r2SCAN run on Rb3Na2Lu5O10 (C2/m, monoclinic) finished: ρ = 7.32 g/cc, E_compound − E_competing phases = 31 meV per atom, E_coh = 5.69 eV/atom
r2SCAN+rVV10 run on MgNiBr4 (R-3m, rhombohedral) finished: ρ = 4.49 g/cc, E_compound − E_competing phases = 10 meV per atom, E_coh = 3.30 eV/atom
r2SCAN run on Na3Gd2Ir2O8 (P2, monoclinic) finished: ρ = 7.42 g/cc, E_compound − E_competing phases = 127 meV per atom, E_coh = 5.20 eV/atom
r2SCAN run on CaCr2Se4 (Fd-3m) finished: ρ = 4.49 g/cc, E_compound − E_competing phases = 124 meV per atom, E_coh = 3.87 eV/atom
r2SCAN+rVV10 run on CsAu (Pnma) finished: ρ = 7.18 g/cc, E_compound − E_competing phases = -20 meV per atom, E_coh = 2.62 eV/atom [lab value: CsAu (CsCl type, Pm-3m): density = 7.065 g/cm³]
r2SCAN+rVV10 run on Pb2PuO4 (P4/nmm, tetragonal) finished: ρ = 10.16 g/cc, E_compound − E_competing phases = 23 meV per atom, E_coh = 5.30 eV/atom
PBE run on Zn2PdO3 (P2/m) finished: ρ = 6.28 g/cc, E_compound − E_competing phases = 67 meV per atom, E_coh = 3.58 eV/atom
r2SCAN+rVV10 run on Cs2PbBr2Cl4 (I4/mmm, tetragonal) finished: ρ = 4.39 g/cc, E_compound − E_competing phases = 8 meV per atom, E_coh = 2.99 eV/atom
r2SCAN run on Li2Ag5F12 (P-1, triclinic) finished: ρ = 5.28 g/cc, E_compound − E_competing phases = 56 meV per atom, E_coh = 3.14 eV/atom
PBE run on Cs2SiS3 (C2/m, monoclinic) finished: ρ = 3.08 g/cc, E_compound − E_competing phases = -214 meV per atom, E_coh = 3.69 eV/atom
r2SCAN run on ScZr7Co16In8 (I4mm, tetragonal) finished: ρ = 8.45 g/cc, E_compound − E_competing phases = 61 meV per atom, E_coh = 4.57 eV/atom, total DOS at the Fermi energy = 0.28 per eV per atom
r2SCAN run on V2O5 (P2_1, monoclinic) finished: ρ = 3.26 g/cc, E_compound − E_competing phases = 50 meV per atom, E_coh = 5.79 eV/atom [lab value: V2O5 (Pmmn): density = 3.34 g/cm³; V2O5 (orthorhombic, Pmmn): cohesive energy = 3802 kJ/mol (atomization energy at 0 K)]